{"compound": "slab model of the tetragonal Hf0.5Zr0.5O2 (101) surface (P42/nmc, free-standing, 6 cation layers)", "system": "Miller indices w.r.t. a = 3.6, b = 3.6, c = 5.2 Å, alternating Hf/Zr planes, clean, 1 V_O and 2 Lu_Hf per 45 Å², subsurface dopants (cation layer 2)", "method": "LDA on r2SCAN+rVV10 geometries", "remark": "the same calculation in r2SCAN+rVV10 missed its lab check; the doped film is only metastable with the dopants in the middle; includes a rearrangement of a face with the dopants in the middle", "segregation energy of lutetium relative to the middle of the film, negative if favourable [eV per Lu]": -0.516}